First-principles data

monoclinic Ba3Mg4Hg2Bi6 in C2/m, No. 12 | r²SCAN | net magnetic moment: 0.00 μB per atom